DFT results

Within PET-MAD-S 1.6 (machine-learned potential), indium gallium aluminum antimonide (In2GaAl2Sb5) (R3m) is found to have a c44 of 21.08 GPa.
chromium cobalt antimonide (CrCoSb4) (P2/m) was studied in DFT (PBEsol), where its volume equals 20 Å^3/atom.
Within DFT (PBEsol), scandium aluminum nitride (Sc3Al2N5) (Immm) (+1.5% shear strain between [100] and [001]) is found to have a mean distance to the closest neighbouring atom of 2.090 Å, a shortest Sc–X distance (X in the first shell) of 2.163 Å and a maximum distance from Sc to its first-shell neighbors of 2.229 Å.
Within MACE-MPA-0 (machine-learned potential), sodium lithium titanium oxide (NaLiTi2O4) (C2/m) (+1% biaxial strain in the (001) plane) is found to have a volume of 10 Å^3/atom.